Simulation summary

According to PBEsol on r2SCAN geometries, the Mo interstitial (Moᵢ) in hafnium(III) nitride (HfN) (Fm3̄m, #225) (remark: not checked against measurements) has a heat of solution of Mo from bulk molybdenum of 10.69 eV.